Calculated properties

SCAN+rVV10 gives a freestanding sheet of Mg2SeI2 (P-3m1) (3 ML) a CBM depth below vacuum of 3.35 eV.
MS0 gives a freestanding sheet of Sn2S3 (ditin trisulfide) a CBM depth below vacuum of 4.50 eV.
GGA-PBEsol predicts that a N-on-O substitution (N_O) in a sheet of Pb2CdO2I2 (substitution level 1/10) has a CBM depth below vacuum of 5.32 eV.
HSE gives the (11-20) face of ordered Hg0.6Zn0.4Te (R3m) (6.7 Å thick) a CBM depth below vacuum of 3.75 eV.
r²SCAN gives the (11-20) face of KClF2 (R-3m) (8.6 Å thick) a CBM depth below vacuum of 3.14 eV.
GGA-PBEsol gives the (100) face of Cs2NiH4 (I4/mmm) (6.1 Å thick) a CBM depth below vacuum of 1.37 eV.
r²SCAN gives the (010) face of Cs2CaClI3 (Immm) (6.0 Å thick) a CBM depth below vacuum of 1.22 eV.
r²SCAN predicts that a freestanding sheet of PbO (plumbous oxide) (P63mc) (1-layer) has a CBM depth below vacuum of 2.04 eV.